First-principles data

| formula | space group | system | functional | ionization potential [eV] |
|---|---|---|---|---|
| BaOsF6 | R-3m | (11-20) surface, 7.5 Å film | r2SCAN meta-GGA | 5.60 |